Computed values

orthorhombic Pd4Pt3Fe4Mn [No. 47] (shear strain of +4.5% between the [100] and [010] directions) was studied in DFT-HSE06 (remark: not the ground state), where its density of states within about 0.4 eV of the Fermi energy equals 0.333 states/eV per atom, its spin polarization around the Fermi energy equals -31.91 % and its highest spin magnetic moment among all atomic sites equals 4.240 Bohr magnetons.
rhombohedral F [No. 166] (pressure: 4 GPa) was studied in r²SCAN+D3(BJ) (remark: doubtful: two programs disagree under rVV10), where its average electron effective mass equals 1.28 m₀.
tetragonal Cu2NbTi3 [No. 123] (ε_biax = +2.4% in the (100) plane, all other strains zero) was studied in DFT-PBEsol (remark: doubtful), where its energy relative to the unstrained structure equals 13.12 meV atom⁻¹.
Within DFT-r2SCAN, tetragonal CuUAs2 [No. 129] is found to have a density of states within about 0.2 eV of the Fermi energy of 0.619 states/eV per atom, a spin polarization around the Fermi energy of 71.26 % and a highest spin magnetic moment among all atomic sites of 2.255 Bohr magnetons.